Co21B6Sn2 in No. 225, Cu substituting for Co (Cu_Co) (12-fold site), 1 in 21 | BEEF-vdW | DOS within ~0.4 eV of EF: 1.038 states/eV per atom | DOS spin polarization near EF: -45.69 % | total spin moment per cell: 18.32 μ_B | highest spin moment of any atom: 1.214 μ_B
TiSn4S9Se in No. 8, nanosheet, 1 layer | rVV10 | theoretical band gap: 0.22 eV
Sc4In2AlN7 in No. 44, neutral vacancy on the N sublattice (V_N) (site 4 of 7), 28-atom cell, from the pure elements | optB88-vdW (remark: doubtful: it includes the strain energy of another functional's geometry) | E_form: 3.27 eV
Mn2Pt5Zn in Pbam, (100) surface, 13.6 Å film | PBEsol | theoretical band gap: 0.00 eV
Au3GaSn in No. 11, (0 1 0) surface, 8.4 Å film | r²SCAN | average nearest-neighbour interatomic distance: 2.620 Å | slab thickness d between the centres of the outermost atoms: 7.066 Å | minimum nearest-neighbour distance: 2.550 Å
AgCrTiS4 in No. 10 | PBEsol0 | theoretical largest Eg near the Fermi energy: 1.491 eV | theoretical electronic gap between occupied and empty levels: 1.491 eV | highest spin moment of any atom: 2.921 μ_B
Sr2AuZn4Al3 in P-4m2, neutral Sr vacancy, 40-atom cell | PBEsol | DOS within ~0.4 eV of EF: 0.432 states/eV per atom
WRhPt in I4mm, (100) surface, 5.5 Å film | MS-PBEl (remark: doubtful: it includes the strain energy of another functional's geometry) | specific surface energy: 2.84 J/m^2
ScHf3Al8 in No. 156, Pb substituting for Al (Pb_Al) (site 3 of 4), 1 in 24 | r²SCAN | ΔE_sub: 1.98 eV
Sc2IrAl in No. 123, neutral vacancy on the Al sublattice (V_Al), 32-atom cell, from the pure elements | PET-MAD-S 1.6 (machine-learned potential) | E_form: 1.54 eV
TaTcIrAl in No. 216, (1 1 0) surface, 6.5 Å film | r²SCAN | work function φ: 4.70 eV
barium polonide in No. 225 | sX-LDA | theoretical direct band gap: 2.124 eV